DFT results

Formula, Case, Method, Remark, net growth per cycle (GPC) of Nb at 400 °C [atoms/nm²], net growth per cycle (GPC) of Si at 400 °C [atoms/nm²]
"NbSi2 film grown by thermal ALD from successive NbF5, SiH4 and H2 exposures, in that order, on Si-terminated NbSi2(10-12)", "doses: 10 Pa for 2 s then 100 Pa for 10 s then 100 Pa for 10 s, with 5 s purges", a mean-field microkinetic model on rev-vdW-DF2 (worse than guessing on published processes), "this model missed its lab check; saturation is unsure, as dense layers rebuild the surface; self-limited growth; the amount may depend on the film's assumed reach", 13, 26